With r2SCAN, we obtain for Ca3Ni4In4 [I-43m] a volume of 21 Å³/atom.

Calculations on Te at the Ge position in cubic indium digermanate (substitution level 1/8) with HSE06 yield a substitution energy of 3.8 eV.

With TM, we obtain for CsVP2S7 [C2] (remark: doubtful: it includes the strain energy of another functional's geometry) a formation energy of -0.7 eV/atom.

With r2SCAN, we obtain for Sn at the Pb position in CsPbInCl6 [P312] (substitution level 1/6) a computed widest gap near the Fermi level of 3.181 eV and a computed gap between filled and empty levels of 3.181 eV.

With PBEsol, we obtain for GaBAl3N5 [Cm] (remark: doubtful) a hole mass (harmonic mean over directions) of 0.869 m_e.

With MACE-MPA-0 (machine-learned potential), we obtain for Ge at the Cu position in delafossite LaCuO2 (substitution level 1/8) a substitution energy of 0.3 eV.

Calculations on C at the O position in antiperovskite Ca3SnO (substitution level 1/8) with HSE06 (remark: doubtful: the moment doesn't fit the electron count, so bands are partly filled on this k-mesh) yield a computed widest gap near the Fermi level of 0.260 eV, a computed gap between filled and empty levels of 0.000 eV, a net spin moment of the cell of 1.25 μB and a largest spin moment on one atom of 0.309 μB.

Calculations on a (11-20) slab of Zr2Ni3Sn2 [R3m] (6.5-Å-thick slab) with HSE06 yield a density of states within about 0.2 eV of the Fermi level of 0.559 states/eV per atom.

Calculations on CaTi2Ga4 [I4/mmm] with PET-OMat-S (machine-learned potential) yield a bulk modulus of 76 GPa.

With LDA, we obtain for the (110) surface of PtPd8As2 [C2/m] (7.7 Å film) (remark: doubtful: it includes the strain energy of another functional's geometry) a surface energy of 1.9 J/m2.

Calculations on a (001) slab of Sc2NO [C2/c] (11.1-Å-thick slab) with HISS yield a work function of 1.8 eV.

Calculations on La at the Ba position in Ba2Pt8As [Cm] (substitution level 1/6) with PET-MAD-S 1.6 (machine-learned potential) yield a substitution energy of -1.7 eV.

Calculations on the (110) surface of Nb5V [C2/m] (12.2 Å film) with HSE06 yield a computed band gap of 0.0 eV.

With vdW-DF2, we obtain for the (10-10) surface of YCuZn [P-62m] (12.2 Å film) (remark: doubtful) a density of states within about 0.2 eV of the Fermi level of 0.931 states/eV per atom.

With PBEsol+DMFT, we obtain for a (101) film of MnFe2Al3 (parent-cubic {310} orientation, thickness of about 8 Å, with replacement of the outermost aluminum by indium) a largest lasting moment of a d shell in the paramagnet of 3.065 μB and a largest instantaneous moment of a d shell of 3.314 μB.

Calculations on a neutral Ti vacancy (3-fold site) in Ti3Ta2Al2C3 [R-3m] (40 atoms per supercell, pure elements as reference) with PET-OMat-S (machine-learned potential) yield a formation energy of 5.2 eV.

With r2SCAN, we obtain for a (11-20) slab of Mg4Ag3Ge [R-3m] (7.0-Å-thick slab) a mean distance to the nearest neighbour of 2.803 Å, a distance between the film's outermost nuclei of 4.775 Å and a shortest distance between two atoms of 2.739 Å.

With HSEsol, we obtain for a sheet of Nb2WMo2S10 [Cm] (1-layer slab) a work function of 6.2 eV.

With PBEsol, we obtain for a (11-20) slab of potassium hexafluoroiridate(V) [R-3m] (7.6-Å-thick slab) a net magnetic moment of 0.2 μB/atom.

Calculations on Fr2HCl [R-3m] with PET-MAD-S 1.6 (machine-learned potential) (remark: without LO-TO splitting) yield a highest zone-center phonon frequency of 390 cm-1.

With AM05, we obtain for Au at the Ir position in CaIrP [P213] (substitution level 1/8) (remark: doubtful: it includes the strain energy of another functional's geometry) a substitution energy of 0.6 eV.

With r2SCAN, we obtain for a neutral Sc-on-Mg antisite in MgScTiS4 [Imma] (28-atom cell) a mean outward shift of the defect site's first shell of neighbours of 0.005 Å and a largest shift of a host atom of 0.072 Å.

Calculations on TaWN [P3m1] with PET-OMAD-S (machine-learned potential) (remark: without LO-TO splitting) yield a highest zone-center phonon frequency of 561 cm-1.

With PBEsol, we obtain for a neutral In vacancy in MgPd3In3 [R-3m] (28 atoms per supercell, pure elements as reference) (remark: doubtful) a formation energy of 1.6 eV.

Calculations on FePd6Hg [P4/mmm] with PBEsol yield a net magnetic moment of 0.5 μB/atom.

Calculations on Fe at the Ni position (9-fold site) in Mg3TiNi4 [P4/mmm] (substitution level 1/16) with r²SCAN+rVV10 yield a density of states within about 0.4 eV of the Fermi level of 0.560 states/eV per atom.

With r2SCAN, we obtain for a neutral Fe-on-Ti antisite in Ti3FeAl3Si2 [P31m] (27-atom cell) a mean outward shift of the defect site's first shell of neighbours of -0.035 Å and a largest shift of a host atom of 0.276 Å.

With r2SCAN, we obtain for CrMn3S6 [R-3] a lattice constant a of 6.063 Å and a lattice constant c of 16.61 Å.

With r2SCAN, we obtain for Mg4ZnIn5 [P4/mmm] a lattice constant a of 3.183 Å, a lattice constant c of 21.83 Å, a density of 5.530 g/cm³, a mean distance to the nearest neighbour of 3.120 Å and a shortest distance between two atoms of 3.055 Å.

With rev-vdW-DF2, we obtain for Zn2SbPI2 [Pm] a median energy of the optical transitions of 4.102 eV and an energy of mixing from ZnSbI and ZnPI in the Cmcm structure of 10.52 meV/atom.

Calculations on a sheet of Mg2VI6 [C2/m] (2 layers) with HSE12 yield a mean electron effective mass of 0.50 m_e.

Calculations on Ag at the Zn position in RbNaZnS2 [C2/c] (substitution level 1/6) with r²SCAN+D4 yield a substitution energy of 2.4 eV.